{"compound": "0.9 O/nm² adsorbed on the initially bare 4H-SiC (11-20) surface", "system": "reaction 1/2 O2(g) → O(surface), 1.07 nm² cell", "method": "rev-vdW-DF2//r²SCAN+rVV10", "remark": "r2SCAN+rVV10 missed its lab check on metals; a rebuilt layer, which a real surface needn't reach; this coverage is unstable against its neighbours, or a lower structure was missed", "mean reaction energy (from zero up to this coverage) [eV]": -2.98}